a-SiO2, one NH3 molecule, deepest energy well in a single cell, centered 2.29 Å from the closest atom of the undisturbed matrix, with a closest contact of 1.88 Å between H and O / r2SCAN on r2SCAN+rVV10 geometries (remark: not checked against measurements; a learned potential made the glass) / dissolution energy (referenced to the free gas, negative if favorable) -0.29 eV